At the DFT-PBEsol level, MnFe2Ni9 in Cmmm, No. 65 ((001) in-plane biaxial strain of -1%) shows a longest distance from Ni to its first shell of neighbours of 2.486 Å and a strain normal to the (001) plane of 1.140 %.
According to PBE+D3(BJ), ordered Cd0.5Hg0.5Br2 in P-4m2, No. 115 ((001) in-plane biaxial strain of +1%) has a strain normal to the (001) plane of -1.643 %.
At the DFT-r2SCAN level, TaNb5C6 in P-6, No. 174 ((0001) in-plane biaxial strain of +1%) shows a lattice constant a of 5.364 Å, a lattice constant c of 5.951 Å, a density of 8.034 g/cm³, a mean distance to the nearest neighbour of 2.171 Å, a shortest distance from Nb to its first shell of neighbours of 2.149 Å and a longest distance from Nb to its first shell of neighbours of 2.228 Å.
According to DFT-PBE, a 2D sheet of GeAsSe (in-plane uniaxial ε = +2%, ⊥ shortest lattice translation, other dimensions kept constant) has an ionization energy of 5.66 eV.
According to PBE+U, α-gadolinium metaborate has a largest spin moment on one atom of 6.840 μB.
At the vdW-DF-cx level, Zn4SSe2Te in Pmm2 (-1% uniaxial strain along [100]) shows a volume of 23.1 Å³/atom.
According to SevenNet-l3i5 (machine-learned potential), TaNb2CN2 in Cm has a volume of 11.2 Å³/atom.
At the DFT-PBE level, TaNb4N5 in R-3m (at 12 GPa) (remark: doubtful) shows a density of states within about 0.2 eV of the Fermi level of 0.405 states/eV per atom.
According to DFT-PBE, arsenopyrite iron sulfarsenide ((100) in-plane biaxial strain of -4.5%) (remark: doubtful; without LO-TO splitting) has a top optical phonon of 521 cm-1.
At the DFT-r2SCAN level, MnAgAl2 in P4/mmm, No. 123 (remark: doubtful: it includes the strain energy of another functional's geometry) shows an energy of formation of -0.18 eV/atom.
According to DFT-PBEsol, a sheet of MoWS4 (remark: without LO-TO splitting) has a top optical phonon of 460 cm-1.
At the DFT-PBEsol level, CoNiAl3 in R3m (-1% biaxial strain in the (0001) plane) shows a density of states within about 0.2 eV of the Fermi level of 0.917 states/eV per atom, a spin polarisation near the Fermi level of -47.71 %, a largest spin moment on one atom of 1.125 μB, an energy relative to the unstrained cell of 1.338 meV/atom and a mean in-plane stress, positive in tension of -1.633 GPa.